| Compound | Case | Theory | Remark | Initial-state O 1s binding-energy shift (relative to its element's mean in the defect-free film) [eV] | Initial-state O 1s binding-energy shift (relative to the same atom without the defect) [eV] |
|---|---|---|---|---|---|
| InGaZnO₄ quenched into the amorphous state at 3 K ps⁻¹ | O atom (bonded to 2 Ga and 2 Zn; 3.20 Å from the defect) at interstitial H (charge -1; as H on metal; nearest metals Zn at 1.7 Å, In at 2.0 Å, Ga at 2.4 Å, Zn at 3.0 Å and Ga at 3.1 Å) | r2SCAN meta-GGA | not checked against measurements; a learned potential made the glass; usually not the lowest form at this charge; without the cell's charged background, about 0.2 eV higher per unit of positive charge; with the core hole its sign may differ | 0.15 | 0.00 |